First-principles data

crystal  space group  functional  result
Cd$_{4}$O$_{5}$Sr  I4/m  DFT-r2SCAN  bulk modulus K 131 GPa
Al$_{2}$BFe$_{5}$  I4/mcm  DFT-r2SCAN  largest site-resolved magnetic moment 2.49 μ_B; net magnetization 1.49 T; magnitude of the spin polarisation of the Fermi-level density of states 42 %; FM stabilisation energy against the most favourable competing order 42 meV per magnetic atom
antifluorite lithium selenide  -  Meep, on r²SCAN with the gap of HSE06  extinction ratio of the wire grid at 193 nm 36.5 dB; wire grid polarizer transmission (193 nm) 17 %
hexagonal MnNiSi  -  DFT-r2SCAN  E$_{f}$ -0.46 eV/atom
ScGe  Cmcm  DFT-r2SCAN  √⟨v_F²⟩ 5.00 10⁵ m/s; plasma energy along the a direction 2.29 eV; ω$_{p}$,b 3.07 eV; unscreened plasma frequency along c 5.79 eV
Cu$_{2}$PdSc$_{2}$  I4/mmm  DFT-r2SCAN  r2SCAN electron-phonon resistivity at 300 K in the lowest-resistivity direction 11.37 μΩ cm
GaPtSr$_{2}$  R3m  rev-vdW-DF2  mass density 5.54 g/cm³; energy relative to competing phases 38 meV/atom; DOS(E$_{F}$) 0.88 per eV per atom
CdCu$_{2}$GeSTe$_{3}$  Cm  DFT-r2SCAN  total magnetic moment per atom 0.00 Bohr magnetons per atom